| crystal | symmetry | system | method | remark | result |
|---|---|---|---|---|---|
| rock-salt CaO with 4 Be for Ca in 16 formula units | - | one quasi-random cell, stress-free, space group P1, pseudocubic axes a ≤ b ≤ c | DFT-LDA | the same calculation in r2SCAN+rVV10 missed its lab check | a-axis soft-mode frequency 305 cm^-1; ω_soft (E ∥ b) 218 cm^-1; soft-mode frequency along the c axis 311 cm^-1; soft-mode fraction of the ionic dielectric tensor component ε_ion,aa 0.09; relative contribution of the soft mode to the lattice dielectric constant along b 0.07; relative weight of the soft mode in the phonon part of the permittivity (E ∥ c) 0.16 |
| 4H-SiC | P63mc | Mo on Si's site, 4H polytype, charge 0, spin 1, on the quasi-cubic site of Si, about C3v symmetry, nucleus: C with 4 Si at 1.88 to 1.89 Å, 4.86 Å from the atom with the most spin, mean of 3 alike | HSE06 hybrid DFT | - | ¹³C Fermi contact term a 1.42 MHz; dipolar ¹³C hyperfine coupling constant T (A∥ = a_iso + 2T) 0.32 MHz; atomic spin population (Voronoi partitioning) 0.004 electrons; p-projected spin magnetization within the atom's PAW sphere 0.002 electrons |
| nitrogen vacancy near the Si₃N₄/GaN(11̄00) interface | - | 1.6 Å deep in GaN, measured from interface 2, 4-fold coordinated by Ga | TASK | one site in one model; one charge is only metastable; a charge may be bound only by the small cell; the same calculation in HSE06 missed its lab check | (-2/-3) charge transition level above the VBM of GaN 3.69 eV |
| Si(100)-(2×1) with 0.5 ML OH and 0.5 ML H (one of each on every dimer, OH all on one side of the row) | - | band of the antisymmetric Hf-O stretch of O bonded to Hf and Si (mixed with the Si-O stretch of O bonded to Hf and Si; one mode per cell) at the reacting site after the step O-H* + O-HfCl3* → (O)2HfCl2* + HCl (earlier: HfCl4 binds at O-H and loses Cl as HCl), cell area 1.2 nm² | rev-vdW-DF2 | the product may have lower forms | average length of the bonds undergoing the stretching vibration 1.933 Å |
| CdF₂ (111) | - | top Cd atom (originally bonded to 7 F) carrying 1 CO, 1.50 nm² surface cell | r²SCAN+rVV10 | - | Bader charge of the Cd atom 1.50 e; combined Bader charge of the ligands 0.07 e; outward displacement of the Cd atom 0.04 Å; shortest surface bond of the Cd atom 2.29 Å; N_b(Cd–surface), remaining 7 |
| β-Si₃N₄(0001) with 6.0 NH₂/nm² and 6.0 NH/nm² | - | band of the C-C stretch of CH2 bonded to C and Si (mixed with the rock of CH3 bonded to C; C-C stretch of CH3 bonded to C; the lower in wavenumber of 2 such; one mode per cell) at the reacting site after the step N-H* + Si(nPr)Cl3 → N-Si(nPr)Cl2* + HCl, cell area 1.5 nm² | DFT (PBEsol) | such values missed their lab check in r2SCAN+rVV10; the product may have lower forms | ν̃_harm 889 cm^-1 |
| aluminum nitride (AlN) | - | C–C defect pair (C_N–C_N), charge +3, spin 1/2, about Cs symmetry, nucleus: C with 1 C at 1.34 Å and 4 Al at 1.93 to 2.30 Å, part of the defect, 1.34 Å from the atom with the most spin | HSE06 hybrid DFT | - | ¹³C Fermi contact term a 6.30 MHz; dipolar ¹³C hyperfine coupling constant T (A∥ = a_iso + 2T) 28.8 MHz; atomic spin population (Voronoi partitioning) 0.287 electrons; s-orbital spin population in the atom's PAW sphere 0.005 electrons; p-projected spin magnetization within the atom's PAW sphere 0.138 electrons |
| amorphous oxide with a metal composition of In:Ga:Zn = 3:2:1 | - | In atom (bonded to 5 O at 2.03 to 2.26 Å), pristine, quenched model 4 | LAK on r²SCAN geometries | such values missed their lab check, which had only other elements; a learned potential made the glass | ¹¹⁵In C_Q 208 MHz |
| Rh(111) with no preadsorbed species | - | band of the antisymmetric deformation of CH3 bonded to Al (mixed with the antisymmetric deformation of CH3 bonded to Al and Rh; 3 modes per cell) at the reacting site after the step AlMe3 → AlMe2* + Me*, cell area 1.0 nm² | rev-vdW-DF2 | such values missed their lab check in r2SCAN+rVV10; the product may have lower forms | mean harmonic wavenumber weighted by IR intensity 1390 cm^-1 |
| ZnTe:Sb (F-43m, [Sb] = 1.1×10²¹ cm⁻³, 6.25% of the Te sublattice) | - | ordered doping with neutral centers, lattice parameters constrained to undoped r2SCAN+rVV10 values, excluding spin-orbit coupling | LAK on r²SCAN geometries | not checked against measurements | conduction valley offset ΔE_L from the band edge (undoped host) 0.256 eV; L-valley energy relative to the conduction band edge (doped minus undoped) -0.025 eV |
| aqueous cleavage of the Si-O bond of SiF-O at a bridgehead of the cage Si(OSiH2O)3SiH (a cluster model of SiO2) by HF with H3O⁺ | - | extra explicit H2O: 3, etchant: 1 mol/L, preassociated, mechanism: associative | ωB97M-V/SMD//B3LYP-D4 | this method missed its lab check | Gibbs free energy barrier at 25 °C (largest rise from the reactants or any preceding minimum) 66.0 kJ/mol; log₁₀(k_TST/s⁻¹) per bond (25 °C, [preassociated etchant] = 1 M) 1.2 |
| cubic lanthanum oxide | #206 | Ca-on-La substitution (Ca_La), at the 24d position, 6 × O at ⟨d⟩ = 2.45 Å | r2SCAN meta-GGA | - | d_NN(Ca–O) at q = +1 2.34 Å; Ca displacement from the ideal lattice site, charge state +1 0.26 Å; d_NN(Ca–O) at q = -1 2.42 Å; Ca displacement from the ideal lattice site, charge state -1 0.02 Å |
| amorphous In-Zn oxide (In:Zn = 5:1) | - | In atom (bonded to 6 O at 2.03 to 2.33 Å), defect-free, quenched sample 7 | LAK on r²SCAN geometries | such values missed their lab check, which had only other elements; a learned potential made the glass; the sign means little, as η is near 1 | ¹¹⁵In C_Q 220 MHz |
| the gas-phase dissociative electron attachment e⁻ + Ru(CO)4(NCMe) → Ru(CO)3(NCMe)⁻ (rearranged) + CO | - | NCMe: acetonitrile | PBE0-D3(BJ)//ωB97X-D3(BJ) | not checked against measurements | thermodynamic threshold (T = 0 K) 0.10 eV |
| α-cristobalite SiO2(101) with 4.9 single silanols per nm² | - | band of the O-H stretch of weakly hydrogen-bonded OH bonded to Si and Sn (one mode per cell) at the reacting site after the step Sn-O-H* + HfCl4 → Sn-O-HfCl3* + HCl (earlier: SnCl4 binds at O-H and loses Cl as HCl, then H2O replaces the grafted group's Cl with OH, releasing HCl (three times)), 1.6 nm² cell | DFT (PBEsol) | such values missed their lab check in r2SCAN+rVV10; the product may have lower forms | ν̃_harm 3322 cm^-1 |
| initially bare CoSi2(111), ending in a Si-Co-Si trilayer, after adsorbing 12.8 N per nm² | - | 1.10 nm² cell | r²SCAN+rVV10 | a rebuilt layer, which a real surface needn't reach | mean Bader charge of added N bonded to 3 Si -2.37 e; mean bonded N-Si interatomic distance, added N attached to 3 Si 1.749 Å |
| amorphous GeSe | - | reaction Ge-Se + H2O → Ge-OH + H-Se of one molecule with one Ge-Se bond, at one 2.4 Å bond picked for a low product, with the attacked Ge bonded to 4 Se, and the leaving Se to 2 Ge at an angle of 94° to the bond | r²SCAN+rVV10 | a learned potential made the glass | ZPVE contribution to the reactant-complex energy (w.r.t. the infinitely separated molecule and glass) 0.08 eV; ΔZPE of reaction (vs. free molecule + bare glass) -0.02 eV |
| zirconium nitride (ZrN) | #225 | V_N–O complex, O adjacent to 6 Zr, relative to the defect-free crystal and gas-phase O₂, pure N as reservoir for the removed N | r²SCAN+rVV10 on rescaled r²SCAN geometries | not checked against measurements | energy of solution ΔE_sol (ZPE not included) -1.39 eV; zero-point-corrected dissolution energy (zero-point term from r²SCAN) -1.37 eV |
| heavily doped SiGe (F-43m) with 1.56% substitution of Ge by Pb ([Pb] = 3.7×10²⁰ cm⁻³) | - | long-range-ordered alloy, regularly spaced neutral dopants, constrained to the pristine r2SCAN cell, no SO coupling | TASK on r²SCAN geometries | not checked against measurements | number of free charge carriers in the host bands per impurity atom 0.00 |
| adjacent Nb-on-W and P-on-S substitution pair in suspended monolayer 2H-WS₂ | - | - | HSE06 hybrid DFT | depends on the cell's size; such values missed their lab check | (0/+) thermodynamic transition level above the valence band edge -0.21 eV; (0/+) thermodynamic transition level below the conduction band edge 2.58 eV; ε(+1/0) vs. vacuum -6.33 eV |
| hydroxylated α-Al2O3(0001), with 15.3 bridging OH per nm² | - | band of the Hf-O stretch of O bonded to two Al and Hf (mixed with the Al-O stretch of O bonded to two Al and Hf; one mode per cell) at the reacting site before the step O-H* + O-HfCl3* → (O)2HfCl2* + HCl (earlier: HfCl4 binds at O-H and loses Cl as HCl), 1.4 nm² cell | r²SCAN+rVV10 | such values missed their lab check in r2SCAN+rVV10 | ν̃_harm 759 cm^-1 |
| cluster of 4 Fe atoms on freestanding single-layer MoS₂ with one S vacancy per 16 top-layer S sites | - | most stable of the structures adsorbed flat | r²SCAN+rVV10 | the flat form isn't level | closest Fe···Fe contact within the cluster 2.28 Å; shortest interatomic distance to S in the surface 2.22 Å; Σq_Bader over the cluster atoms 1.51 e; net Hirshfeld spin moment of the cluster 11.8 Bohr magnetons; cluster adhesion energy referenced to the unrelaxed gas-phase cluster in its supported shape (positive means bound) 6.48 eV |
| hydroxylated wurtzite ZnO(0001), with 5.6 bridging OH per nm² | - | In atom (in C2H7InNO; bonded to O and N, and to 2 O of the surface) of the adsorbed product of the step O-In(NMe2)2* + H2O → O-In(NMe2)(OH)* + HNMe2 (earlier: In(NMe2)3 monomer binds at O-H and loses NMe2 as HNMe2), coverage 0.92 per nm² | r²SCAN ΔSCF on r²SCAN+rVV10 geometries | its lab check passed, but had no case like this; the slab has an unscreened polarization field; the slab's own field lowers the top's lines by roughly 0.2 eV against the substrate's; its calibration, in a metal, may not carry over; the product may have lower forms | In 3d5/2 binding energy (referenced to the vacuum level of the adsorbate-free surface, calibrated to one measured line) 447.43 eV |
| H-covered Ge(001)-2×1 | - | reaction GaCH3(g) + H* → GaH(CH3)* (insertion in a surface bond) at a surface Ge atom, 2.56 nm² cell | HSE06-D3(BJ)//r²SCAN+rVV10 | not checked against measurements; a lower path may exist | barrier height referenced to the adsorbed state 0.83 eV; apparent barrier referenced to separated reactants 0.11 eV; E_a,rev 1.60 eV |